According to ωB97X-D3(BJ), the post-reactive complex for HfF4 + Si2H6 → HfHF3 + SiH3SiH2F (ligand exchange, gas phase) (spin multiplicity 1) has a S − S(separated reactants) at 298 K and 1 bar of -135.2 J/(mol K) and a net Hirshfeld charge on the first reactant moiety of -0.10 e.
According to ωB97X-D3(BJ), the reactant complex of the gas-phase ligand exchange Ru(C2H5)Cp(CO)2 + Al(CH3)3 → Ru(CH3)Cp(CO)2 + Al(C2H5)(CH3)2 (spin multiplicity 1) has a S − S(separated reactants) at 298 K and 1 bar of -179.1 J/(mol K) and a net Hirshfeld charge on the first reactant moiety of 0.14 e.
At the ωB97X-D3(BJ) level, the reactant complex of the gas-phase protolysis Si(CH3)3(N(CH3)2) + HCOOH → Si(CH3)3(OCHO) + HN(CH3)2 (spin multiplicity 1) shows a S − S(separated reactants) at 298 K and 1 bar of -166.3 J/(mol K) and a net Hirshfeld charge on the first reactant moiety of 0.14 e.
At the ωB97X-D3(BJ) level, the post-reactive complex for TiF4 + Al(CH3)3 → Ti(CH3)F3 + Al(CH3)2F (ligand exchange, gas phase) (spin multiplicity 1) shows a S − S(separated reactants) at 298 K and 1 bar of -153.1 J/(mol K), a d(F–Al) of the additional bond between the reactants of 1.84 Å, a F–Al Mayer BO (additional inter-reactant bond) of 0.54 and a net Hirshfeld charge on the first reactant moiety of -0.14 e.
At the ωB97X-D3(BJ) level, the gas-phase SiH2I2···AlH3 adduct formed prior to ligand exchange to SiH3I and AlH2I (spin multiplicity 1) shows a S − S(separated reactants) at 298 K and 1 bar of -122.1 J/(mol K) and a net Hirshfeld charge on the first reactant moiety of 0.22 e.
According to ωB97X-D3(BJ), the reactant complex of the gas-phase protolysis IrCl(CO)3 + HCOOH → Ir(HCOO)(CO)3 + HCl (singlet) has a S − S(separated reactants) at 298 K and 1 bar of -142.6 J/(mol K) and a net Hirshfeld charge on the first reactant moiety of 0.06 e.
At the ωB97X-D3(BJ) level, the reactant complex of the gas-phase abstraction Ir(EtCp)(chd) + CH3 → Ir(cyclo[C(CH2CH2)CHCHCHCH])(chd) + CH4 (doublet; chd: 1,3-cyclohexadiene) shows a S − S(separated reactants) at 298 K and 1 bar of -106.3 J/(mol K), a net Hirshfeld charge on the first reactant moiety of 0.00 e and an integrated spin density on the atoms of reactant 1 of 0.03.
At the ωB97X-D3(BJ) level, a ligand-exchange intermediate for NiCl2(g) + AlH3(g) → NiHCl(g) + AlH2Cl(g) (spin multiplicity 3, containing both old and new bonds) shows a S − S(separated reactants) at 298 K and 1 bar of -131.0 J/(mol K), a d(Ni–Al) of the additional bond between the reactants of 2.31 Å, a Ni–Al Mayer BO (additional inter-reactant bond) of 0.50, a d(Ni–H) of the additional bond between the reactants of 1.72 Å, a Ni–H Mayer BO (additional inter-reactant bond) of 0.41 and a net Hirshfeld charge on the first reactant moiety of -0.14 e.
According to ωB97X-D3(BJ), an intermediate of the gas-phase ligand exchange MoCp(CO)2(NO) + AlCl3 → MoCl(CO)2(NO) + AlCpCl2 (total spin 0, having both the existing and the new bonds) has a S − S(separated reactants) at 298 K and 1 bar of -189.3 J/(mol K), a d(Mo–Cl) of the additional bond between the reactants of 2.62 Å, a Mo–Cl Mayer BO (additional inter-reactant bond) of 0.44 and a net Hirshfeld charge on the first reactant moiety of 0.09 e.
According to ωB97X-D3(BJ), the reactant complex of the gas-phase ligand exchange SiH(N(CH3)2)3 + AlH3 → SiH2(N(CH3)2)2 + AlH2(N(CH3)2) (spin multiplicity 1) has a S − S(separated reactants) at 298 K and 1 bar of -168.3 J/(mol K) and a net Hirshfeld charge on the first reactant moiety of 0.32 e.
At the ωB97X-D3(BJ) level, the product complex for the gas-phase abstraction reaction RhCl3 + H → RhCl2 + HCl (S = 1/2) (remark: a ground state's spin is unsure) shows a S − S(separated reactants) at 298 K and 1 bar of -88.4 J/(mol K).
At the ωB97X-D3(BJ) level, the post-reactive complex for Hf(CH3O)4 + Si2H6 → HfH(CH3O)3 + CH3OSiH2SiH3 (ligand exchange, gas phase) (spin multiplicity 1) shows a S − S(separated reactants) at 298 K and 1 bar of -179.2 J/(mol K), a d(O–Si) of the additional bond between the reactants of 2.04 Å, an O–Si Mayer BO (additional inter-reactant bond) of 0.42 and a net Hirshfeld charge on the first reactant moiety of 0.20 e.